DFT results

Within B2GP-PLYP-D3(BJ)//ωB97X-D3(BJ), the gas-phase dissociative ionization e⁻ + Rh(allyl)(CO)3 → Rh(allyl)(CO)2 + CO⁺ + 2 e⁻ (remark: not checked against measurements) is found to have a thermochemical threshold energy at 0 K of 14.63 eV.

the formation of the CO⁺/Ir(PF$_3$)⁻ ion pair in electron collisions with free Ir(CO)(PF$_3$) molecules was studied in ωB97M-V//ωB97X-D3(BJ) (remark: not checked against measurements; unsure, as CCSD(T) disagrees; includes a large, rough spin-orbit shift; a ground state's spin is unsure), where its thermochemical threshold energy at 0 K equals 15.19 eV.

Within B2GP-PLYP-D3(BJ)//ωB97X-D3(BJ), the electron-induced loss of a singly charged oxygen cation from gas-phase SiH$_3$O leaving neutral SiH$_3$ and 2 free electrons (parent molecule: siloxy radical) (remark: not checked against measurements) is found to have a thermochemical threshold energy at 0 K of 18.14 eV.

the gas-phase dissociative electron attachment e⁻ + GaMe2Et → GaMeEt + CH3⁻ was studied in ωB97M-V//ωB97X-D3(BJ) (remark: not checked against measurements), where its thermochemical threshold energy at 0 K equals 3.16 eV.

gas-phase dissociative attachment (e + TiCl$_2$(OH)$_2$ → OH⁻ + TiCl$_2$(OH)) was studied in PBE0-D3(BJ)//ωB97X-D3(BJ) (remark: not checked against measurements), where its thermochemical threshold energy at 0 K equals 2.69 eV.

Within r2SCAN-D4//ωB97X-D3(BJ), the gas-phase ion-pair formation e⁻ + TiEtCl2 → TiEtCl⁺ + Cl⁻ + e⁻ (remark: not checked against measurements) is found to have a thermochemical threshold energy at 0 K of 8.14 eV.

the gas-phase dissociative ionization e⁻ + Ir(iPr-amd)(CO) → Ir(CO)⁺ + iPr-amd + 2 e⁻ (iPr-amd: N,N'-diisopropylacetamidinato) was studied in ωB97M-V//ωB97X-D3(BJ) (remark: not checked against measurements), where its thermochemical threshold energy at 0 K equals 12.01 eV.

Within CCSD(T)//ωB97X-D3(BJ), the gas-phase dissociative electron attachment e⁻ + HCl → Cl + H⁻ (remark: not checked against measurements) is found to have a thermochemical threshold energy at 0 K of 3.64 eV.